First-principles data

CuAu-ordered AlGaAs$_2$, point defect $\mathrm{Ag_{Ga}}$, ordered phase of the alloy
functional: r2SCAN with HSE06 band edges
remark: a further charge may be stable
most positive stable charge: 0.00 e
lowest stable charge state: -2 e

wurtzite BeO [P63mc], interstitial Co
functional: DFT-HSE06
remark: a lower state may be missing; a further charge may be stable; this method missed its lab check
most positive stable charge: 3 e
lowest stable charge state: -3 e

baddeleyite-type hafnia, point defect $\mathrm{Ir_{Hf}}$
functional: DFT-HSE06
remark: a charge may not be stable; the carriers may be the host's own
most positive stable charge: 3 e

wurtzite gallium(III) nitride [P6$_3$mc], point defect $\mathrm{Mn_{i}}$
functional: DFT-HSE06
remark: a lower state may be missing; a further charge may be stable; this method missed its lab check
most positive stable charge: 2 e
lowest stable charge state: 0.00 e

rutile SnO2 [P42/mnm], vanadium (V, which isn't a vacancy) on Sn's site
functional: r2SCAN with HSE06 band edges
remark: this method missed its lab check
most positive stable charge: 1 e
lowest stable charge state: 0.00 e

wurtzite zinc(II) oxide, point defect $\mathrm{Cl_{O}}$
functional: r2SCAN with HSE06 band edges
remark: a further charge may be stable; this method missed its lab check
most positive stable charge: 1 e
lowest stable charge state: 0.00 e

cubic perovskite STO, point defect $\mathrm{As_{Sr}}$
functional: DD-RSH-CAM
remark: a further charge may be stable
most positive stable charge: 1 e
lowest stable charge state: 0.00 e

distorted-rutile niobium dioxide [I4$_1$/a], point defect $\mathrm{Br_{O}}$, site 16f (3 × Nb, mean bond length 2.04 Å)
functional: r2SCAN with HSE06 band edges
remark: a lower state may be missing; a further charge may be stable; this method missed its lab check
most positive stable charge: 1 e
lowest stable charge state: 0.00 e

molybdenite (molybdenum disulphide) [P6$_3$/mmc], point defect $\mathrm{Rh_{Mo}}$
functional: DFT-HSE06
most positive stable charge: 1 e
lowest stable charge state: -1 e

α-gallium(III) oxide [R$\bar{3}$c], point defect $\mathrm{La_{Ga}}$
functional: r2SCAN with HSE06 band edges
remark: a further charge may be stable
most positive stable charge: 1 e
lowest stable charge state: 0.00 e

Pb2ZrTiO6 [R3m], Ga on Zr's site
functional: r2SCAN with HSE06 band edges
remark: this method missed its lab check
most positive stable charge: 1 e
lowest stable charge state: -1 e

wurtzite cadmium sulphide [P6$_3$mc], point defect $\mathrm{Fe_{Cd}}$
functional: DFT-HSE06
remark: this method missed its lab check
most positive stable charge: 1 e
lowest stable charge state: 0.00 e

orthorhombic tantalum(V) nitride, point defect $\mathrm{Li_{i}}$
functional: DD-RSH-CAM
remark: a lower state may be missing; this method missed its lab check
most positive stable charge: 1 e
lowest stable charge state: 0.00 e

ZnInGaO$_4$ (indium gallium zinc oxide) [R3m], substitutional vanadium impurity at the Zn site
functional: r2SCAN with HSE06 band edges
remark: a further charge may be stable; this method missed its lab check
most positive stable charge: 3 e
lowest stable charge state: 0.00 e

cubic boron nitride, point defect $\mathrm{Sb_{B}}$
functional: r2SCAN with HSE06 band edges
remark: a further charge may be stable
most positive stable charge: 2 e
lowest stable charge state: 0.00 e

zinc blende gallium(III) arsenide, point defect $\mathrm{Ru_{Ga}}$
functional: DFT-HSE06
most positive stable charge: 1 e

HfZrO$_4$ (HZO) [P$\bar{1}$], point defect $\mathrm{As_{O}}$, ordered alloy, Wyckoff 2i, site environment 1 Hf + 2 Zr + 1 O, d$_{avg}$ = 2.20 Å
functional: r2SCAN with HSE06 band edges
remark: a further charge may be stable; this method missed its lab check
most positive stable charge: 5 e
lowest stable charge state: -1 e

alpha-germanium, point defect $\mathrm{Ti_{Ge}}$
functional: DD-RSH-CAM
remark: a further charge may be stable; this method missed its lab check
most positive stable charge: 0.00 e

cubic aluminum arsenide, point defect $\mathrm{Pb_{Al}}$
functional: r2SCAN with HSE06 band edges
remark: a further charge may be stable; this method missed its lab check
most positive stable charge: 1 e
lowest stable charge state: 0.00 e

tetragonal PbTiO3 [P4mm], interstitial Mg
functional: r2SCAN with HSE06 band edges
remark: a lower state may be missing; a further charge may be stable
most positive stable charge: 2 e
lowest stable charge state: 0.00 e

anatase titania [I4$_1$/amd], point defect $\mathrm{F_{i}}$
functional: DD-RSH-CAM
remark: a lower state may be missing; the carriers may be the host's own; a charge may not be stable; the guest may have taken a host atom's site; this method missed its lab check
most positive stable charge: 3 e

zinc blende indium(III) arsenide, point defect $\mathrm{Be_{In}}$
functional: DFT-HSE06
remark: this method missed its lab check
most positive stable charge: 0.00 e
lowest stable charge state: -1 e

indium(III) antimonide-I, point defect $\mathrm{Te_{Sb}}$
functional: DD-RSH-CAM
remark: this method missed its lab check
most positive stable charge: 1 e
lowest stable charge state: 0.00 e

alpha-arsenic tritelluride [C2/m], point defect $\mathrm{Na_{As}}$, 4i Wyckoff site, 3 Te neighbours, mean distance 2.66 Å
functional: DD-RSH-CAM
remark: a lower state may be missing; a further charge may be stable; this method missed its lab check
most positive stable charge: 0.00 e
lowest stable charge state: -2 e

sinoite (disilicon dinitride oxide), point defect $\mathrm{Sb_{Si}}$
functional: DD-RSH-CAM
remark: this method missed its lab check
most positive stable charge: 1 e

rhombohedral antimony(III) telluride, point defect $\mathrm{Ga_{Sb}}$
functional: DD-RSH-CAM
remark: a further charge may be stable; this method missed its lab check
most positive stable charge: 0.00 e

α-quartz germania, point defect $\mathrm{Cu_{i}}$
functional: DFT-HSE06
remark: a lower state may be missing; a further charge may be stable; this method missed its lab check
most positive stable charge: 2 e
lowest stable charge state: 0.00 e

tetragonal perovskite BTO, point defect $\mathrm{Ni_{Ba}}$
functional: r2SCAN with HSE06 band edges
remark: the perfect host is probably unstable at 0 K; a further charge may be stable; this method missed its lab check
most positive stable charge: 2 e
lowest stable charge state: -1 e

Al$_7$GaN$_8$ [Cm], point defect $\mathrm{W_{Al}}$, chemically ordered alloy, 4b site, 4 N neighbors, mean bond length 1.89 Å
functional: DFT-HSE06
most positive stable charge: 3 e

zinc blende indium(III) phosphide [F$\bar{4}$3m], point defect $\mathrm{Cl_{P}}$
functional: DFT-HSE06
remark: a further charge may be stable
most positive stable charge: 2 e
lowest stable charge state: 0.00 e

α-GeSe [Pnma], Cl on Se's site
functional: DD-RSH-CAM
remark: a charge may not be stable; a further charge may be stable; this method missed its lab check
most positive stable charge: 1 e
lowest stable charge state: -1 e

2H-tungsten disulphide [P6$_3$/mmc], point defect $\mathrm{Ge_{S}}$
functional: DFT-HSE06
most positive stable charge: 0.00 e
lowest stable charge state: -2 e